Calculated properties

Q: What does r²SCAN give for Si (silicon) (space group Fd$\bar{3}$m, No. 227) ([210] tensile deformation with full transverse and shear relaxation)?
A: The volume change (at 15% tensile strain) is 7.7 %, the volume change (at 17.5% tensile strain) is 8.6 %, the volume change (at 20% tensile strain) is 9.1 %, the volume change (at 22.5% tensile strain) is 8.5 % and the volume change (at 25% tensile strain) is 7.7 %.